Calculated properties

At the transition-state theory on r2SCAN+rVV10 level, tetrakis(dimethylamido)hafnium adsorbed on a full inhibitor layer of (dimethylamino)trimethylsilane (bound by SiMe3(NMe2) → SiC5H14N* + ½ H2; 1.8 per nm²) on bare Pt(111) (1.67 nm² cell, gas at 10 Pa) (remark: not checked against measurements; with estimated vibrations) shows a log10 of the equilibrium fractional coverage by the intact molecule, ignoring reactions (250 °C) of -8.5.

According to DFT-HSE06, N_i in zinc-blende SiC (neutral, 1 unpaired electron) (remark: from a small supercell, whose images affect the defect strongly) has an on-site force constant of N (softest direction) of 4.0 eV/Å², an on-site force constant of N (intermediate direction) of 43.6 eV/Å² and an on-site force constant of N (stiffest direction) of 50.7 eV/Å².

According to rev-vdW-DF2, Co3C (Pnma, No. 62) has a highest phonon frequency, without LO-TO splitting of 620 cm-1, a zero-point energy of 0.051 eV/atom and a vibrational entropy at 298 K per mole of formula units of 92.6 J/(mol K).

At the one-shot HSE06 on r2SCAN+rVV10 orbitals and geometries level, a free-standing (100) film of 6 cation layers cut from monoclinic (P21/c) Hf0.5Zr0.5O2 (Hf and Zr in alternate planes, with 1 H2O taken up on each face per 27 Å² cell) (remark: this method missed its lab check; sensitive to the arrangement of H; the k-mesh can miss a band edge) shows an ionisation energy (from the bulk band edge, mean of both faces) of 7.64 eV.

At the rev-vdW-DF2//r2SCAN+rVV10 level, the reaction [C2H5S]* + Ru(EtCp)2 → EtCp* + [C2H5S]Ru(EtCp) (Ru(EtCp)2 = bis(ethylcyclopentadienyl)ruthenium) at a full inhibitor layer of diethyl sulfide (bound by Et2S → C2H5S* + C2H5*; 2.5 per nm²) on Ru (0001), bare (1.57 nm² cell) (remark: not checked against measurements) shows a reaction energy (from the separated reactants to the adsorbed products) of 1.36 eV and a reaction energy (from the separated reactants to the separated products) of 2.45 eV.

According to scalar-relativistic r2SCAN, an isolated neutral Sc–Sr atom pair (lowest electronic state found, relative to the separate atoms) (remark: not checked against measurements) has an interaction energy (0.25 Å apart) of 8538.7 eV, an interaction energy (0.3 Å apart) of 5614.6 eV, an interaction energy (0.35 Å apart) of 3914.0 eV, an interaction energy (0.4 Å apart) of 2701.9 eV, an interaction energy (0.45 Å apart) of 1912.4 eV and an interaction energy (0.5 Å apart) of 1400.0 eV.

According to DFT-HSE06, N on O's site in amorphous InGaZnO4 (cooled at 3 K/ps) (at an O site originally bonded to Ga at 1.88 Å, Zn at 2.02 Å, Zn at 2.10 Å, In at 2.29 Å, Fermi level at the conduction band minimum, against ½N2 and ½O2) (remark: a learned potential made the glass; not checked against measurements, and a related check on crystals missed; one site in one model; includes a lasting rearrangement of the glass) has a formation energy (charge +1) of 4.77 eV.

At the ωB97M-V//r2SCAN+rVV10 with a CCSD(T) cluster correction level, the reaction O-BCl2* + H → O-BCl* + HCl (ligand's removal by a hydrogen atom; following O-H* + BCl3 → O-BCl2* + HCl; the grafted B is bonded to one O of the surface) on SiO2(101) surface (α-cristobalite) bearing 4.9 OH/nm² as single silanols (1.63 nm² cell) (remark: not checked against measurements) shows an adsorption energy before reaction (negative if bound) of 0.01 eV, a reaction energy (from the separated reactants to the separated products) of 0.70 eV, a reaction energy (from the separated reactants to the adsorbed products, before desorption) of 0.38 eV and a desorption energy of the gaseous product of 0.32 eV.

At the ωB97M-V/SMD//B3LYP-D4 level, the aqueous cleavage of the Si-N bond of Si(SiH3)(NH2)2-NHSiH3 (a cluster model of silicon-rich nitride) by HF with H3O⁺ (3 further explicit waters, etchant at 1 mol/L, its parts already together, associative path) (remark: this method missed its lab check) shows an electronic energy of the reactant complex relative to the separated reactants of -98.8 kJ/mol, an electronic energy of the first transition state relative to the separated reactants (Si-F forms) of -103.9 kJ/mol, an electronic energy of the first intermediate relative to the separated reactants (adduct) of -185.1 kJ/mol, an electronic energy of the second transition state relative to the separated reactants (Si-O forms) of -151.4 kJ/mol, an electronic energy of the second intermediate relative to the separated reactants (adduct) of -166.5 kJ/mol and an electronic energy of the third transition state relative to the separated reactants (H transfer) of -155.3 kJ/mol.

At the ωB97M-V//ωB97X-D3(BJ) level, the gas-phase dissociation Si(OMe)3(OAc) → Si(OMe)2(OAc) + OCH3 (remark: not checked against measurements) shows a bond dissociation energy at 0 K of 4.97 eV.

According to ωB97M(2)//PBE0-D3(BJ), the gas-phase reaction GeH3(tBu) → GeH4 + Me2C=CH2 (remark: not checked against measurements) has an activation enthalpy at 298 K (one step) of 405.9 kJ/mol.

At the ωB97M-V//ωB97X-D3(BJ) level, gaseous CH2CH2SH (remark: not checked against measurements) shows an adiabatic electron affinity (the anion is in loosely held pieces) of 2.05 eV.

At the optB86b-vdW level, an antiparallel bilayer of boron phosphide on MoS2 in AbA Ac stacking (sites lettered from the bottom, anions in capitals, strained to a common lattice) (remark: not checked against measurements) shows an electrostatic potential step (vacuum above minus below) of 164.2 mV.

At the r2SCAN on r2SCAN+rVV10 geometries level, a surface Hf atom (bonded to 7 O, and to F of the adsorbate; 1.5 Å below the adsorbate-free surface's top heavy atom) beside reacted F2 (split into 2 × F (on Hf)) on clean m-HfO2(-111) (coverage 0.76 per nm²) (remark: other products may be lower) shows a Bader charge of Hf (ground state) of 2.62 e and a Bader charge of Hf (with the core hole, counting its charge) of 2.77 e.

At the r2SCAN+rVV10//rev-vdW-DF2 level, an adlayer of tmeda on Si-terminated CoSi2(111) (1.12 nm² cell, tmeda: tetramethylethylenediamine) (remark: not checked against measurements) shows a mean adsorption energy per adsorbate (negative if bound) (0.9 per nm²) of -1.88 eV, a mean adsorption energy per adsorbate (negative if bound) (1.8 per nm²) of -1.44 eV and a mean adsorption energy per adsorbate (negative if bound) (2.7 per nm²) of -1.37 eV.

At the rev-vdW-DF2 level, IrSi(011) (axes b < a < c), Si-terminated, with an atomic O adlayer (1.57 nm² cell) (remark: not checked against measurements; the surface itself rearranges) shows a mean formation energy per adsorbate (7.6 per nm², against O2(g)) of -2.54 eV and a mean formation energy per adsorbate (10.2 per nm², against O2(g)) of -2.49 eV.

According to scalar-relativistic ωB97M-V, an isolated neutral V–Mn atom pair (lowest electronic state found, relative to the separate atoms) (remark: not checked against measurements) has an interaction energy (1.1 Å apart) of 25.95 eV, an interaction energy (1.2 Å apart) of 13.29 eV, an interaction energy (1.3 Å apart) of 6.506 eV, an interaction energy (1.4 Å apart) of 3.281 eV, an interaction energy (1.5 Å apart) of 1.742 eV and an interaction energy (1.6 Å apart) of 0.957 eV.

At the rev-vdW-DF2 level, H2O* + Cl* -> HCl* + OH* on Ni (111) (remark: this method missed its lab check) shows an activation barrier from the separately adsorbed reactants of 1.31 eV.

At the rev-vdW-DF2//r2SCAN+rVV10 level, HCl on mixed Cl/NH-terminated β-Si3N4(0001), 6.0 Cl and 6.0 NH per nm² (coverage 0.67 per nm², intact) (remark: not checked against measurements) shows an adsorption energy (negative if bound) of -0.15 eV.

According to r2SCAN+rVV10, a freestanding (0001)-oriented α-Al2O3 (corundum structure, R-3c) film 8 cation layers thick (indexed on a 4.8 × 4.8 × 13.0 Å cell, with 1 HF taken up on each face per 20 Å² cell) (remark: not checked against measurements; sensitive to the arrangement of H; the k-mesh can miss a band edge) has an ionisation energy (mean of both faces) of 9.52 eV, an electron affinity (mean of both faces) of 3.18 eV and a calculated band gap (counting any surface states) of 6.33 eV.

At the RPBE on r2SCAN geometries level, the γ-line for a rigid shift of 1/2[10-1] on the (111) plane of CuAu (P4/mmm, No. 123) (remark: not checked against measurements) shows a unstable stacking fault energy (also relaxed sideways) of 171 mJ/m².

At the transition-state theory on r2SCAN+rVV10 level, HfCl4 adsorbed on a full inhibitor layer of bis(dimethylamino)dimethylsilane (bound by SiMe2(NMe2)2 → SiC4H12N* + C2H6N*; 1.3 per nm²), less one molecule per cell, on bare TiSi2(001) in the C54 phase (1.57 nm² cell) (remark: not checked against measurements; the slab has a lower form; with estimated vibrations) shows a Arrhenius activation energy of molecular desorption (250 °C) of 3.79 eV, a log10 of the prefactor of molecular desorption in s⁻¹ (250 °C) of 17.6, a log10 of the rate constant of molecular desorption in s⁻¹ (150 °C) of -27.5, a log10 of the rate constant of molecular desorption in s⁻¹ (250 °C) of -18.8 and a log10 of the rate constant of molecular desorption in s⁻¹ (350 °C) of -13.0.

According to r2SCAN+rVV10, Cl substituting for Co at the coincidence interface of Si-terminated CoSi2(111) with two sheets of graphene (one solute atom per 1.10 nm², matched at 3:7 surface cells, rotated by 10.9°, graphene strained by 0.1% and 0.1%) (remark: the same calculation in r2SCAN missed its lab check; an idealized interface, with no sites tried inside the graphene) has a Rice-Wang change in the work of separation per solute atom (negative if embrittling) (solute on the graphene fracture surface) of 1.89 eV and a change in the work of separation per area (solute on the graphene fracture surface) of 0.28 J/m².

According to r2SCAN+rVV10, AlEt2Cl adsorbed on bare Cu(111) (coverage 1.14 per nm², intact) (remark: this method missed its lab check; counts from the monomer, though the vapour can be largely dimers) has an adsorption energy (negative if bound) of -1.58 eV.

According to ωB97M-V/SMD//B3LYP-D4, the fourth intermediate in the aqueous cleavage of the Si-N bond of SiH2(NH2)-NHSiH3 (a cluster model of hydrogen-rich nitride or polysilazane) by HF with H3O⁺ (3 further explicit waters, etchant at 1 mol/L, its parts already together, associative path; at this point: adduct) has a Si-N Wiberg bond order (bond to the leaving group) of 0.42, an intrinsic atomic orbital charge on the central Si of 1.33 e and an intrinsic atomic orbital charge on the leaving N of -0.93 e.

According to r2SCAN with HSE06 band edges, Pd_i in hexagonal La2O3 (remark: a lower state may be missing) has a zero phonon line (hole capture at charge 0) of 2.67 eV, a relaxation energy (hole capture at charge 0) of 1.59 eV and an emission width at 300 K (hole capture at charge 0) of 0.70 eV.

At the scalar-relativistic r2SCAN level, an isolated neutral B–Zr atom pair (lowest electronic state found, spin-unrestricted) shows an expectation value of S² (0.4 Å apart) of 0.75, an expectation value of S² (0.45 Å apart) of 0.75, an expectation value of S² (0.5 Å apart) of 0.76, an expectation value of S² (0.6 Å apart) of 0.76, an expectation value of S² (0.7 Å apart) of 0.76 and an expectation value of S² (0.8 Å apart) of 0.76.

At the r2SCAN+rVV10 level, a C atom (bonded to 2 C and N, and to Ir of the surface) of intact adsorbed aniline on Ir(111), with a quarter layer of O in fcc hollows (2×2) (coverage 0.98 per nm²) (remark: a bond of the surface opens) shows a shortest bond length C-C of 1.41 Å, a longest bond length C-C of 1.47 Å, a bond length C-N of 1.44 Å, a bond length C-Ir (to the surface) of 2.24 Å and a height above the adsorbate-free surface's top heavy atom of 0.9 Å.

According to rev-vdW-DF2, 2L α-In2Se3 (AcBbA/BcCaB, tetrahedral sides inward) (at -1% biaxial strain, sites lettered from the bottom, anions in capitals) (remark: not checked against measurements; a layer's own planes slip at some shifts, so it may keep its form only by symmetry) has an electrostatic potential step (vacuum above minus below) of -14.3 mV, an interlayer shear mode of rigid layers of 11.6 cm-1, an interlayer breathing mode of rigid layers of 21.0 cm-1 and a mean electrostatic potential at the upper layer's atoms minus the lower's of -14.6 mV.

At the transition-state theory on r2SCAN+rVV10 level, the reaction O-H* + Hf(NMe2)4 → O-Hf(NMe2)3* + HNMe2 (Hf(NMe2)4 = tetrakis(dimethylamido)hafnium) at a full inhibitor layer of (dimethylamino)trimethylsilane (bound by SiMe3(NMe2) + H* → SiC3H9* + C2H7N; 3.0 per nm²), less one molecule per cell, on hydroxylated m-ZrO2(-111) surface (4.5 bridging OH/nm²) (1.33 nm² cell, gas at 10 Pa) (remark: not checked against measurements; with estimated vibrations) shows a Arrhenius activation energy of the reaction from the adsorbed state (250 °C) of 0.45 eV, a log10 of the prefactor of the reaction from the adsorbed state in s⁻¹ (250 °C) of 13.1, a log10 of the rate constant of the reaction from the adsorbed state in s⁻¹ (250 °C) of 8.7, a log10 of the reverse rate constant in s⁻¹ (250 °C) of 9.0 and a log10 of the reaction probability per collision (250 °C) of -6.5.

At the DFT-PBEsol level, randomly placed Pt vacancies in Pt2Si (I4/mmm) (6.1 per 100 lattice sites, or 9% of the Pt sites) (remark: even the perfect host changes shape in PBEsol, so it may not keep this structure) shows a typical distance from Si to the nearest Si of 3.81 Å, a typical distance from Si to the nearest Pt of 2.40 Å and a typical distance from Pt to the nearest Pt of 2.79 Å.

According to optB88-vdW//rev-vdW-DF2, AlH(CH3)Cl(ads) → Al(CH3)Cl(ads) + H(ads) on Al-terminated γ-TiAl(110) (remark: the same calculation in rev-vdW-DF2 missed its lab check) has an activation barrier from the adsorbed reactant of 0.08 eV and an energy of the transition state relative to the gas-phase reactant of -1.69 eV.